Calculated properties

clean (0001) face of Al₂O₃ in the alpha phase, Cl atom (bonded to Al of the surface) of reacted SiMeCl3 (split into CH3Cl2Si (on Al and O) and Cl (on Al)), 0.73 nm⁻² coverage
functional: r²SCAN on r²SCAN+rVV10 geometries
remark: other products may be lower
net Bader charge of the chlorine atom in the ground state: -0.83 e
final-state partial charge on Cl from Bader analysis, including the charge of the core hole: 0.02 e
screening electrons gained by the adsorbate with the core hole (Bader count, which overstates charge transfer): 0.13

Mo(110)-(2×1) with 0.5 ML of O in threefold hollow sites, Cl atom (bonded to 3 Mo of the surface) of reacted SiHCl3 (split into Cl2HSi (on O) and Cl (on Mo)), 0.89 nm⁻² coverage
functional: r²SCAN on r²SCAN+rVV10 geometries
remark: other products may be lower
net Bader charge of the chlorine atom in the ground state: -0.56 e
final-state partial charge on Cl from Bader analysis, including the charge of the core hole: -0.05 e
screening electrons gained by the adsorbate with the core hole (Bader count, which overstates charge transfer): 0.50

Si(100)-(2×1) slab with one NH₂ at the same end of every dimer in a row and one H at the opposite end, Cl atom (bonded to Hf; one of 4 alike) of intact adsorbed HfCl4, 0.85 nm⁻² coverage
functional: r²SCAN on r²SCAN+rVV10 geometries
net Bader charge of the chlorine atom in the ground state: -0.63 e
final-state partial charge on Cl from Bader analysis, including the charge of the core hole: 0.09 e
screening electrons gained by the adsorbate with the core hole (Bader count, which overstates charge transfer): 0.15
initial-state ΔBE(Cl 2p3/2) range across like atoms (max − min): 0.31 eV

(101) face of alpha-cristobalite SiO₂ with 2.4 O-bound trimethylsilyl groups and 2.4 OH groups per square nanometre, Cl atom (bonded to Si of the surface) of reacted Cl2 (split into CH3Cl (with CH3 from the slab, with no bond to the surface) and Cl (on Si)), 0.61 nm⁻² coverage
functional: r²SCAN on r²SCAN+rVV10 geometries
remark: one of several forms of this termination; other products may be lower
net Bader charge of the chlorine atom in the ground state: -0.77 e
final-state partial charge on Cl from Bader analysis, including the charge of the core hole: 0.02 e
screening electrons gained by the adsorbate with the core hole (Bader count, which overstates charge transfer): 0.24